{"formula": "amorphous Al₂O₃ on an amorphous InGaZnO₄ substrate", "case": "O atom (bonded to 3 Al at 1.76 to 1.86 Å; 3.8 Å from the defect's centre; 4.6 Å into the amorphous Al2O3 from the interface) at an O vacancy with added 2 F (charge 0; 2.3 Å into the amorphous Al2O3 from the interface) in a stack", "xc": "HSE06", "remark": "one small model of the interface", "ground-state IAO charge of O [e]": -0.90}
{"formula": "amorphous Hf₀.₅Zr₀.₅O₂ on an amorphous SiO₂ substrate", "case": "O atom (bonded to 3 Zr at 2.02 to 2.09 Å; 2.3 Å from the defect's centre; 5.2 Å into the amorphous Hf0.5Zr0.5O2 from the interface) at an O vacancy (charge 0; 5.6 Å into the amorphous Hf0.5Zr0.5O2 from the interface) in a stack", "xc": "HSE06", "remark": "one small model of the interface; includes a wider rearrangement of the stack", "ground-state IAO charge of O [e]": -0.74}
{"formula": "La-doped HfO2/SiO2 on Si(001)", "case": "O atom (bonded to 2 Si at 1.64 Å with an angle of 142°; 2.1 Å from the defect's centre; at the Si/SiO2 interface at the channel's lower face) at a Si dangling bond (backed by two Si and one O) with added Cl (charge 0; 0.4 Å into the amorphous SiO2 from the Si/SiO2 interface at the channel's lower face) in a stack", "xc": "HSE06", "remark": "one small model of the interface", "ground-state IAO charge of O [e]": -0.89}
{"formula": "amorphous Al₂O₃ on an amorphous InGaZn₄O₇ substrate", "case": "O atom (bonded to 3 Al at 1.73 to 2.00 Å; 2.4 Å from the defect's centre; 2.1 Å into the amorphous Al2O3 from the interface) at Zn on Al's site (charge -1; 0.2 Å into the amorphous InGaZn4O7 from the interface) in a stack", "xc": "HSE06", "remark": "one small model of the interface", "ground-state IAO charge of O [e]": -0.95}